First-principles data

| Formula | Space group | Method | Energy above the hull (EAH) [meV/atom] | Atomisation energy per atom [eV atom⁻¹] | Crystal density [g cm⁻³] | Spin-orbit-corrected formation energy per atom [eV atom⁻¹] |
|---|---|---|---|---|---|---|
| copper plutonium bromide (Cu2PuBr6) | P21/c | r2SCAN+rVV10 | 23 | 3.38 | 5.58 | -1.070 |